Task: estimate the PBEsol result for TiMoNiSi3 (space group Amm2).
Answer: volume 13 Å³ per atom